Calculated properties

formula	space group	case	theory	remark	result
zinc-blende GaAs	F-43m	As on Ga's site next to B on Ga's site, charge +1, Cs symmetry	HSE06 at r2SCAN's lattice	-	average B–As bond length (4 bonds of the defect B, 64-site supercell, single k-point) 2.151 Å
bare Mo(110) surface	-	surface Mo atom (bonded to 10 Mo, and to C of the adsorbate; level with the adsorbate-free surface's top heavy atom; one of 2 alike) beside intact adsorbed RuCp2, at a coverage of 0.89/nm²	r2SCAN ΔSCF on r2SCAN+rVV10 geometries	its lab check passed, but had no case like this; partly dissociated, with a bond stretched by over 18%	Mo 3d5/2 BE (vs. EF, one-point calibration to experiment) 227.73 eV; Mo 3d5/2 chemical shift referenced to the substrate's own Mo 3d5/2 line -0.17 eV; ΔBE_initial(Mo 3d5/2) vs. substrate peak -0.05 eV; Mo 3d5/2 XPS shift due to final-state effects, measured from the substrate's own peak -0.12 eV
distorted cubic TaN(100) without adsorbates	-	surface Ta atom (bonded to H and 5 N; 0.6 Å below the adsorbate-free surface's top heavy atom; one of 3 alike) beside reacted SiH3Cl (split into SiH2 (on N and Ta), H (on Ta) and Cl (on Ta)), at a coverage of 0.65/nm²	PBEsol ΔSCF on r2SCAN+rVV10 geometries	its lab check passed, but had no case like this; the thin slab distorts; the surface is metastable, as it has a lower form; the slab is probably too thin, so it may be 0.4 eV off; other products may be lower	Ta 4f7/2 chemical shift referenced to the substrate's own Ta 4f7/2 line -0.34 eV
m-phase HfO2(001) on an amorphous SiO2 layer	-	O vacancy (charge 0; 0.6 Å into the amorphous SiO2 from the interface; nearest its centre are Si at 1.3 Å, Hf at 2.1 Å and O at 2.4 Å) in a stack	PBEsol on HSE06 geometries	atoms' shifts narrowly missed their lab check; one small model of the interface	defect-induced chemical shift of the oxygen 1s binding energy (initial state, one atom, 2nd highest value among 3 environments at 2.7 Å from the defect centre) -0.28 eV; defect-induced O 1s XPS binding energy shift in the initial-state approximation for the one atom of the highest-valued of 3 types located 2.7 Å from the center of the defect 0.10 eV; change in initial-state Si 2p binding energy caused by the defect at one atom 2.8 Å from its centre -0.03 eV; change in initial-state O 1s binding energy caused by the defect at one atom 2.8 Å from its centre -0.01 eV; change in initial-state O 1s binding energy caused by the defect at one atom 3.0 Å from its centre 0.12 eV; defect-induced initial-state O 1s binding-energy shift averaged over 2 atoms 3.1 Å from the defect center 0.03 eV